At the r2SCAN molecular dynamics level, the recoil ejection of Cu from the surface of surface obtained by adding 1.0 Cl atoms per nm² to bare Cu(100) (surface-normal outward recoil, Er = 5.337 eV, Cu with 8 Cu-Cu / 1 Cu-Cl bonds to the surface, 1.67 Å below the topmost atom, lateral cell 1.01 nm², 0 K, one trajectory) shows a backward pull on the Cu atom 143.52 fs into the trajectory of 0.67 eV/Å and a backward pull on the Cu atom 188.17 fs into the trajectory of 0.28 eV/Å.